Simulation summary

Q: What does r2SCAN+rVV10 with HSE06 band edges give for Fm-3m Li2O(111) on Fm-3m HfO2(111)?
A: The VBO (Li2O relative to HfO2) is 3.03 eV and the CBO (Li2O relative to HfO2) is 4.27 eV.

Q: What does r2SCAN+rVV10 give for a film of fcc Cu (100) on cubic Ir (100), coincidence cell 2?
A: The work of separation (WoS) is 4.42 J m-2, the smallest cross-interface atomic separation is 2.41 angstrom and the work function of Cu minus that of Ir is -1.15 eV.

Q: What does r2SCAN meta-GGA give for Ga2Ta4N [P4/mmm, tetragonal]?
A: The mass density is 13.68 g/cc, the energy relative to the most stable decomposition products is 243 meV per atom, the atomisation energy per atom is 6.45 eV per atom and the N(EF) is 0.63 per eV per atom.

Task: estimate the r2SCAN+rVV10 with HSE06 band edges result for R-3m Pt3Te4(0001) on P21/c HfO2(10-1) (remark: this method failed a lab check: a barrier's change between two metals on one substrate).
Answer: electron barrier height 3.20 eV and hole barrier height 2.46 eV

Task: estimate the r2SCAN+rVV10 result for monolayer MoSi2N4 on a RhTe2 electrode.
Answer: unrelaxed W_sep 0.285 J m-2, height of the monolayer above the substrate surface 3.52 angstrom, work function Φ of the contact 5.19 eV and vacuum-level shift ΔE_vac upon sheet adsorption -0.273 eV

Q: What does r2SCAN meta-GGA give for Pd8Ge [I4/mmm, tetragonal]?
A: The average volume per atom is 15 Å³ per atom.

Task: estimate the r2SCAN meta-GGA result for ZnOsHf2 [P4/mmm, tetragonal].
Answer: G 93 GPa and elastic modulus 237 GPa

Q: What does r2SCAN+rVV10 give for a film of tetragonal YSi2 (101) on hexagonal AlN (10-10) (remark: this method failed a lab check: work of separation)?
A: The work of separation (WoS) is 1.93 J m-2.